- Sc8C3O4N (R-3m, no. 166): r2SCAN meta-GGA average Bader charge of Sc 1.80 e, average Bader charge of C -2.15 e, average Bader charge of O -1.50 e, average Bader charge of N -1.92 e
- RbAl3P6O20 (C2221, no. 20): r2SCAN meta-GGA slope of E_g versus pressure 75.0 meV/GPa, calculated bandgap volume deformation potential α_V -4.61 eV, calculated change in the smallest direct energy gap per unit volumetric strain -4.03 eV, B 61.4 GPa
- BaB2Se4 (I4/m, no. 87): HSE06 hybrid DFT calculated direct gap E_g^dir 3.25 eV, calculated E_gap with SO coupling 3.07 eV
- HfNiRu2B (P4/mmm): r2SCAN meta-GGA interband contribution to ε_2 at 3 eV 21, interband contribution to ε_2 at 5 eV 12
- HfAuSi (Cmcm, no. 63): r2SCAN meta-GGA mean interband ε″ (800–2500 nm) 26
- ThPa2Fe (Cmcm, no. 63): r2SCAN meta-GGA ΔH_f -0.02 eV/atom
- Ba3ZnSb2O9 (P63/mmc, no. 194): r2SCAN shifted to the HSE06 gap long-wavelength refractive index 1.94, optical dielectric constant 3.76, refractive index at a wavelength of 589 nm 1.97, Δn(λ → ∞) 0.009, Δn(589 nm) 0.010, Abbe number V_d 39
- NiCuIn3 (Imma, no. 74): r2SCAN meta-GGA bulk resistivity times mean free path along the axis where the product is largest 25.9 ×10⁻¹⁶ Ω m²
- Li2TlRhF6 (C2/c, no. 15): r2SCAN meta-GGA cell volume per atom 13.4 Å^3/atom
- Mg2CoRh5B2 (P4/mbm): r2SCAN meta-GGA ħω_p 4.08 eV, root-mean-square Fermi velocity 4.35 ×10⁵ m/s, resistivity–mean free path product (ρλ) 14.9 ×10⁻¹⁶ Ω m², minimum plasma frequency 2.70 eV, highest plasma frequency ω_p in any direction 5.94 eV, ρλ product along the best axis 7.29 ×10⁻¹⁶ Ω m²
- Rb3In2Sb3 (Cmcm, no. 63): r2SCAN+rVV10 ΔH_f -0.50 eV/atom
- LuNiGe2 (Cmcm): r2SCAN meta-GGA CIE L* 75, CIELAB a* -1, color parameter b* 1, chroma (C*_ab) 2